Computed values

| Formula | Symmetry | Case | Functional | Remark | ΔEf [eV] |
|---|---|---|---|---|---|
| Sc3InGa2N6 | Amm2 | neutral In-on-Sc antisite (site 3 of 3), 24-atom cell, from the pure elements | GGA-PBEsol | - | 4.42 |
| BaAgI3 | C2/m | neutral I vacancy (next to 2 Ag), 30-atom cell, from the pure elements | SOGGA | doubtful: it includes the strain energy of another functional's geometry | 3.29 |
| Ag2CuAl2 | R3m | neutral Cu vacancy, 35-atom cell, from the pure elements | r²SCAN+SOC | doubtful: it includes the strain energy of another functional's geometry | 0.76 |
| hexagonal Ni12Pt2Si7 | P-6, #174 | neutral Si vacancy defect (v_Si) (site 1 of 3), 42-atom supercell, referenced to the pure elements | GGA-PBEsol | - | 3.20 |
| BaLaTi2O6 | P4/mmm | neutral O vacancy (site 2 of 3), 30-atom cell, from the pure elements | HSE06 | doubtful: it includes the strain energy of another functional's geometry | 5.70 |
| cubic O6OsSr2Ti | Fm-3m, #225 | neutral Os vacancy defect (v_Os), 40-atom supercell, referenced to the pure elements | SevenNet-l3i5 (machine-learned potential) | - | 1.70 |
| trigonal AlCrMn8Ta2 | P3m1, #156 | neutral Mn vacancy defect (v_Mn) (next to 6 Mn), 36-atom supercell, referenced to the pure elements | GGA-PBEsol | - | 2.52 |
| tetragonal In4Mg4Sn | I4/mmm, #139 | neutral Sn self-interstitial (Sn_i), 27-atom supercell, referenced to the pure elements | HSE06 | doubtful: it includes the strain energy of another functional's geometry | 2.33 |
| orthorhombic AsBi3Sc4 | Cmmm, #65 | neutral Bi vacancy defect (v_Bi) (site 2 of 2), 32-atom supercell, referenced to the pure elements | GGA-PBEsol | - | 2.52 |
| trigonal CdMgS2 | P3m1, #156 | neutral Mg self-interstitial (Mg_i), 32-atom supercell, referenced to the pure elements | SevenNet-l3i5 (machine-learned potential) | - | 0.75 |
| orthorhombic Cs2HfLi2Se4 | C222, #21 | neutral Hf self-interstitial (Hf_i), 36-atom supercell, referenced to the pure elements | r²SCAN | - | 2.15 |
| tetragonal NbTa5Ti2 | I4/mmm, #139 | neutral Ta antisite on the Ti site (Ta_Ti), 32-atom supercell, referenced to the pure elements | r²SCAN+SOC | - | -0.19 |
| trigonal Ag3C6CdKN6 | P312, #149 | neutral C vacancy defect (v_C), 34-atom supercell, referenced to the pure elements | r²SCAN+rVV10 | doubtful: it includes the strain energy of another functional's geometry | 3.40 |
| Zn8SSe7 | P1 | neutral Zn vacancy (site 4 of 6), 32-atom cell, from the pure elements | r²SCAN+rVV10 | - | 3.67 |
| orthorhombic H4Li3Rh | Cmcm, #63 | neutral H vacancy defect (v_H) (site 2 of 2), 48-atom supercell, referenced to the pure elements | mBEEF | doubtful: it includes the strain energy of another functional's geometry | 1.45 |
| trigonal F6Li2W | P-31m, #162 | neutral W self-interstitial (W_i), 27-atom supercell, referenced to the pure elements | GGA-PBEsol | - | 2.93 |
| hexagonal Ga2Pt3Sr | P6/mmm, #191 | neutral H interstitial (H_i), 36-atom supercell, referenced to the pure elements | MACE-MPA-0 (machine-learned potential) | - | 0.18 |
| NiNbO4 | I41md | neutral O vacancy (next to 1 Nb and 2 Ni), 36-atom cell, from the pure elements | r²SCAN | - | 1.38 |
| RuO2 | P42/mnm | neutral Ru vacancy, 24-atom cell, O-rich | SevenNet-l3i5 (machine-learned potential) | - | 0.19 |
| trigonal Ba3Nb2O9Y | P-3m1, #164 | neutral Y self-interstitial (Y_i), 30-atom supercell, referenced to the pure elements | PET-OMAD-S (machine-learned potential) | - | 4.45 |
| rhombohedral AsGa2In2N3 | R3m, #160 | neutral N vacancy defect (v_N) (next to 1 Ga and 3 In), 32-atom supercell, referenced to the pure elements | r²SCAN | - | 2.11 |
| triclinic PbTe4Y2 | P-1, #2 | neutral Te vacancy defect (v_Te) (5-fold site), 35-atom supercell, referenced to the pure elements | MACE-MPA-0+D3(BJ) (machine-learned potential) | - | 2.73 |
| tetragonal MoNb5Sn2 | P-4m2, #115 | neutral C interstitial (C_i), 32-atom supercell, referenced to the pure elements | HSE06 | doubtful: it includes the strain energy of another functional's geometry | 0.93 |
| tetragonal Hf4Mn | I4/m, #87 | neutral Hf antisite on the Mn site (Hf_Mn), Hf-rich limit, 25-atom supercell | GGA-PBEsol | - | 1.38 |